DFT results

the Boltzmann equation for a metal (on r2SCAN's electron-phonon coupling, with PBEsol's spin-orbit correction) predicts that LiThRh2 (No. 123) (spin-orbit: if heavy) has a phonon-limited resistivity at 300 K in r2SCAN, with any correction for spin-orbit coupling of 13.32 μΩ cm, a phonon-limited resistivity at 300 K along the best direction in r2SCAN, with any correction for spin-orbit coupling of 11.77 μΩ cm, a ratio of the highest to the lowest resistivity by direction in r2SCAN, with any correction for spin-orbit coupling of 1.54, a mean free path of electrons at 300 K in r2SCAN, with any correction for spin-orbit coupling of 11.8 nm, a Drude lifetime of the electrons at 300 K in r2SCAN, with any correction for spin-orbit coupling of 15.1 fs and a resistivity at 300 K of a square wire 8 nm wide in r2SCAN, with any correction for spin-orbit coupling of 20.2 μΩ cm.
r2SCAN predicts that the (01-18) facet of AlGe2Si2As (No. 156) (remark: may be polar) has a surface energy of 1.22 J/m2.